crystal	space group	case	method	remark	result
ordered Cd₀.₇₅Zn₀.₂₅O	C2/m	(010) surface, 6.6 Å film	r2SCAN0+D4	-	electron affinity 4.01 eV
CaPd₂As₂	I4/mmm	(100) surface, 8.6 Å film	vdW-DF	doubtful: it includes the strain energy of another functional's geometry	surface energy 0.75 J/m²
W₂Si₃C₅	R3m	In incorporated on the Si sublattice (site 2 of 3), 1 in 12	DFT-PBEsol	-	density of states within about 0.4 eV of the Fermi level 0.302 states/eV per atom
VSnS₄	P2/m	2D form, 3 layers	PBE+D3(BJ)	-	work function 5.99 eV
Pb₆S₅Se	P3̄m1	(101̄0) surface, 3.7 Å film	HSE06@PBE	-	theoretical band gap 1.56 eV
TiSiC₂	P3m1	neutral C monovacancy (site 2 of 6), 36-atom cell, from the pure elements	DFT-PBEsol	doubtful	defect formation energy 0.82 eV
B₃C₆PN₂	P1	O incorporated on the N sublattice (site 2 of 2), 1 in 8	DFT-PBE	-	net spin moment of the cell 1 μB; largest spin moment on one atom 0.307 μB
Sn₂GeSiO₈	P2	neutral Ge-on-Si antisite defect, 48-atom cell	DFT-PBEsol	-	theoretical widest gap near the Fermi level 2.039 eV; theoretical gap between filled and empty levels 2.039 eV
Rb₂SBr₃I₃	R3m	-	PET-MAD-S 1.6 (machine-learned potential)	-	bulk modulus 12 GPa
ordered Sn₀.₇₅Ge₀.₂₅O₂	Immm	As incorporated on the O sublattice (site 3 of 3), 1 in 16	DFT-PBE	doubtful	net spin moment of the cell 0.407 μB; largest spin moment on one atom 0.130 μB
YScSi₂O₇	C2	-	DFT-PBEsol	-	lattice constant a 6.689 Å; lattice constant b 8.663 Å; lattice constant c 4.690 Å
In₂B₂AsP₃	Pm	Cd incorporated on the In sublattice (next to 4 P), 25% Cd	DFT-r2SCAN	-	lattice constant a 6.338 Å; lattice constant b 3.643 Å; lattice constant c 6.748 Å; mean distance from the doped site to its 4 nearest neighbours 2.479 Å; change in volume per atom -2.069 %
MnIrB₂P₂	P1	-	DFT-r2SCAN	-	density of states within about 0.4 eV of the Fermi level 0.243 states/eV per atom
ZrPtSi₂	Pmn2₁	(100) surface, 8.1 Å film	DFT (LDA)	-	density of states within about 0.2 eV of the Fermi level 0.372 states/eV per atom
HfSTe	P2₁/m	-	rev-vdW-DF2	-	density of states within about 0.4 eV of the Fermi level 0.152 states/eV per atom
SnGe₂N₄	P2₁/m	(010) surface, 4.8 Å film	HSE06@PBE	-	electron affinity 5.75 eV